DFT results

Compound  Space group  System  Method  Result  experiment
Pt₃S₂Se₄  No. 156  +0.5% biaxial strain in the (0001) plane  PBE+D3(BJ)  lattice parameter along the a axis 3.727 Å; c-axis length 14.16 Å; theoretical density 9.411 g/cm3; average nearest-neighbor distance ⟨dNN⟩ 2.481 Å; min. Se–1NN distance 2.505 Å; distance from selenium to the furthest atom in its first coordination sphere 2.516 Å  -
WCoP  No. 62  +1.2% biaxial strain in the (001) plane  DFT (PBE)  lattice parameter along the a axis 5.859 Å; length of lattice vector b 3.804 Å; c-axis length 6.690 Å; theoretical density 12.19 g/cm3; average nearest-neighbor distance ⟨dNN⟩ 2.262 Å; min. Co–1NN distance 2.206 Å  -
CuCo₂Cr  No. 166  -  DFT (PBE)  lattice parameter along the a axis 5.005 Å; c-axis length 18.40 Å  -
RhMn₂Er₃Be₈  No. 71  -  DFT (PBE)  lattice parameter along the a axis 3.852 Å; length of lattice vector b 8.325 Å; c-axis length 11.98 Å  -
Ba₂Mn₂Sb₃Bi  No. 107  +3% biaxial strain in the (001) plane  DFT (PBE)  lattice parameter along the a axis 4.626 Å; c-axis length 24.15 Å; theoretical density 6.160 g/cm3; average nearest-neighbor distance ⟨dNN⟩ 3.112 Å; min. Sb–1NN distance 2.761 Å; distance from antimony to the furthest atom in its first coordination sphere 3.619 Å  -
RuSrO₃  No. 140  +2% uniaxial strain along [001]  DFT (PBE)  lattice parameter along the a axis 5.529 Å; c-axis length 8.194 Å; theoretical density 6.275 g/cm3; average nearest-neighbor distance ⟨dNN⟩ 2.121 Å; min. O–1NN distance 1.993 Å; distance from oxygen to the furthest atom in its first coordination sphere 2.048 Å  unstrained RuSrO3 (orthorhombic perovskite, Pnma): density 6518 kg/m³, or 6.518 g/cm³
La2NiO4  Fmmm  -  DFT (r2SCAN)  lattice parameter along the a axis 5.476 Å; length of lattice vector b 5.478 Å; c-axis length 12.49 Å; theoretical density 7.098 g/cm3; average nearest-neighbor distance ⟨dNN⟩ 2.129 Å; min. La–1NN distance 2.336 Å  density 7.02 g/cm³ (powder, 298 K, from literature cell parameters, X-ray density)
IrRu₂HfO₈  No. 12  +2.4% uniaxial strain along [100]  DFT (PBE)  lattice parameter along the a axis 9.497 Å; length of lattice vector b 6.258 Å; c-axis length 4.587 Å; theoretical density 8.539 g/cm3; average nearest-neighbor distance ⟨dNN⟩ 1.992 Å; min. Ir–1NN distance 2.016 Å  -